DFT results

Task: estimate the r²SCAN result for TaCoNiAl [F-43m].
Answer: mass density 10.30 g/cm^3, cohesion energy 5.67 eV atom⁻¹ and D(EF) 0.396 per eV per atom